Computed values

Q: What does r2SCAN+rVV10 give for ZnBe₂Se₃ (space group Cmc2₁)?
A: The formation energy is -0.89 eV/atom.

Q: What does r2SCAN give for FeCo₂Al₃ (space group P4/mmm)?
A: The bulk elastic modulus is 160 GPa.